DFT results

We ran PBE+D3(BJ) on BiSbSeTe2 (space group C2/m) and found that its formation enthalpy is -0.25 eV atom⁻¹. When a 2D sheet of Sn2GeSSe5 (space group Cm) (1 monolayer) is calculated with r2SCAN (remark: doubtful: it includes the strain energy of another functional's geometry), the formation enthalpy is -0.32 eV atom⁻¹.